Simulation summary

fully quasi-harmonic phonons in HSE06 (with r2SCAN's k-mesh correction) predicts that CaHf15O31 (P1, triclinic) has a mean linear thermal expansion at 300 K in the full quasi-harmonic approximation by HSE06 of 5.8 10⁻⁶/K. fully quasi-harmonic phonons in HSE06 (with r2SCAN's k-mesh correction) predicts that CaLa2TiO6 (P2_1/c, monoclinic) has a mean linear thermal expansion at 300 K in the full quasi-harmonic approximation by HSE06 of 9.5 10⁻⁶/K. fully quasi-harmonic phonons in HSE06 (with r2SCAN's k-mesh correction) gives ZnInAlO4 (Cmcm) a mean linear thermal expansion at 300 K in the full quasi-harmonic approximation by HSE06 of 5.0 10⁻⁶/K. fully quasi-harmonic phonons in HSE06 (with r2SCAN's k-mesh correction) predicts that alpha-PbO2-type SnO2 (Pbcn) has a mean linear thermal expansion at 300 K in the full quasi-harmonic approximation by HSE06 of 3.9 10⁻⁶/K. Experimentally, SnO2 (tetragonal, P42/mnm) has a linear thermal expansion coefficient of 4 10⁻⁶/K. fully quasi-harmonic phonons in HSE06 (with r2SCAN's k-mesh correction) gives ZrSnO4 (Cmmm, orthorhombic) a mean linear thermal expansion at 300 K in the full quasi-harmonic approximation by HSE06 of 3.3 10⁻⁶/K. fully quasi-harmonic phonons in HSE06 (with r2SCAN's k-mesh correction) predicts that CaPdAlSi2 (I-4m2, tetragonal) has a mean linear thermal expansion at 300 K in the full quasi-harmonic approximation by HSE06 of 15.5 10⁻⁶/K. fully quasi-harmonic phonons in HSE06 (with r2SCAN's k-mesh correction) predicts that LuOs2Si2 (I4/mmm, tetragonal) has a mean linear thermal expansion at 300 K in the full quasi-harmonic approximation by HSE06 of 6.3 10⁻⁶/K. fully quasi-harmonic phonons in HSE06 (with r2SCAN's k-mesh correction) predicts that alpha-PbO2-type CaCl2 has a mean linear thermal expansion at 300 K in the full quasi-harmonic approximation by HSE06 of 15.1 10⁻⁶/K. In the lab, CaCl2 (Pnnm) shows a linear thermal expansion coefficient of 22.3 10⁻⁶/K (300 to 463 K). fully quasi-harmonic phonons in HSE06 (with r2SCAN's k-mesh correction) predicts that Lu2WO6 (P2/c) has a mean linear thermal expansion at 300 K in the full quasi-harmonic approximation by HSE06 of 8.1 10⁻⁶/K. fully quasi-harmonic phonons in HSE06 (with r2SCAN's k-mesh correction) predicts that Zn3ScAlO6 (R3m) has a mean linear thermal expansion at 300 K in the full quasi-harmonic approximation by HSE06 of 5.7 10⁻⁶/K. fully quasi-harmonic phonons in HSE06 (with r2SCAN's k-mesh correction) gives Ca3GaAs3 (Pnma) a mean linear thermal expansion at 300 K in the full quasi-harmonic approximation by HSE06 of 15.9 10⁻⁶/K. fully quasi-harmonic phonons in HSE06 (with r2SCAN's k-mesh correction) predicts that NaBC (P6_3/mmc, hexagonal) has a mean linear thermal expansion at 300 K in the full quasi-harmonic approximation by HSE06 of 8.8 10⁻⁶/K.